DFT results

Within r2SCAN+rVV10, the reaction AcOH → OAc* + H* (by O-H scission, with further changes of bonds; AcOH = acetic acid) on bare C54-TiSi2(001) (1.57 nm² cell) (remark: other bonds change too; the slab has a lower form) is found to have a Bader charge of the reacting Ti atom at the transition state of 1.39 e, a Bader charge of the reacting O atom at the transition state of -1.11 e and a Bader charge of the reacting H atom at the transition state of 0.03 e.